First-principles data

r2SCAN+rVV10 gives MgGeF6 (space group R-3) a total magnetic moment per atom of 0.00 Bohr magnetons per atom.
r2SCAN+rVV10 gives Cd₂MgSeS₂ (space group #9) a rigidity modulus of 16 GPa and a Young's modulus of elasticity of 45 GPa.
BEEF-vdW, on RPBE's structures predicts that the (210) surface plane of IrTaSi (space group #62) has an adsorption energy ΔE_H calculated with the BEEF-vdW functional of -0.50 eV.
the study of a defect (r2SCAN+rVV10, along one configuration coordinate) gives Ag(Ge) in Ge₄SeS₃ (space group #2) a defect luminescence FWHM at 300 K of 0.33 eV and a HR factor of the defect of 24.0.
r2SCAN+rVV10, against HSE06's band edges predicts that Liᵢ in W₂NCl₉ (space group #14) has a defect donor level below the conduction band edge of 0.86 eV and a deepest defect level measured from the nearest band edge of 0.86 eV.
r2SCAN+D4 predicts that As₈Te₃ (space group #166) has a rigidity modulus of 25 GPa and a Young's modulus of elasticity of 61 GPa.
r2SCAN predicts that the (123) surface plane of RhRu₆Ta₅ (space group #71) has a workfunction of 4.74 eV.
r2SCAN predicts that K2GeSe3 (space group P-1) has a rigidity modulus of 8 GPa and a Young's modulus of elasticity of 20 GPa.